Computed values

* Al2TaSbO8 in P2: r2SCAN+rVV10 (remark: doubtful) hole mass (harmonic mean over directions) 1.613 m_e
* In3Ga2AlP6 in P3m1, +2.4% biaxial strain in the (0001) plane, other dimensions held: PET-MAD-S 1.6+D3(BJ) (machine-learned potential) energy relative to the unstrained cell 13.61 meV/atom, mean in-plane stress, positive in tension 3.839 GPa
* Sn3PbS2Se2, 2D sheet, in-plane ε_xx = ε_yy = +0.75%: SevenNet-l3i5 (machine-learned potential) energy relative to the unstrained cell 0.680 meV/atom, mean in-plane stress, positive in tension 0.308 N/m
* BaSrZr2O6 in P4/mmm, pressure: 3 GPa: HSE06@PBE theoretical band gap 5.13 eV
* MgZnO2 in R3m, +2.4% biaxial strain in the (0001) plane, other dimensions held: r2SCAN+D3(BJ)-ATM mean electron effective mass 0.27 m_e
* Sn2CGe in Pm, at 3 GPa: optB88-vdW theoretical band gap 0.00 eV
* MoSi2-type Hf2Cu in I4/mmm, -1.6% biaxial strain parallel to (001): SevenNet-l3i5 (machine-learned potential) energy relative to the unstrained cell 3.819 meV/atom, mean in-plane stress, positive in tension -2.071 GPa
* zincblende ZnSe in F-43m: AM05 theoretical smallest direct gap 1.274 eV; vs observed: band gap = 2.58 eV (298 K, direct)
* SbSeBr in Pnma, keeping the SbSBr lattice: PBE+D3(BJ) theoretical band gap 1.03 eV; vs observed: unstrained SbSeBr (SbSI type, Pnma): band gap = 1.84 eV
* ScGaN2 in P-4m2, uniaxial strain ∥ [100]: +3%: DFT (PBEsol) lattice constant c 4.575 Å, density 4.578 g/cm³, mean distance to the nearest neighbour 2.009 Å, shortest distance from Sc to its first shell of neighbours 2.071 Å, longest distance from Sc to its first shell of neighbours 2.083 Å, mean transverse strain -0.948 %
* Ga4AlAs5 in I-4, -2.4% biaxial strain in the (001) plane: GFN1-xTB (tight binding) volume 23.0 Å³/atom
* PdTe2, 2D sheet, in-plane ε_xx = ε_yy = -2%: r2SCAN meta-GGA hole mass (harmonic mean over directions) 0.358 m_e, energy relative to the unstrained cell 6.470 meV/atom, mean in-plane stress, positive in tension -0.791 N/m
* SrCrO4 in I4_1/amd, keeping the CaCrO4 lattice: DFT (PBEsol) mean distance to the nearest neighbour 1.755 Å, mean distance from the Sr site to its 8 nearest neighbours 2.439 Å
* HfCoVSi2 in I-4m2: DFT (PBEsol) density of states at the Fermi level 0.622 states/eV per atom, spin polarisation near the Fermi level -15.95 %, largest spin moment on one atom 0.831 μB
* SrCaRu2O6 in I-42m: SevenNet-0 (machine-learned potential) (remark: without LO-TO splitting) highest zone-center phonon frequency 552 cm-1
* Mg5ZnO6 in P4/mmm: MACE-MPA-0 (machine-learned potential) bulk modulus 152 GPa